CaPd2SiP (I4mm); PET-OMat-S (machine-learned potential); lowest zone-centre optic mode frequency (negative when imaginary): 80.05 cm⁻¹